Simulation summary

r2SCAN+rVV10 run on orthorhombic Mo3WS8 (space group Imm2) finished: hole effective mass (harmonic mean over directions) = 0.731 mₑ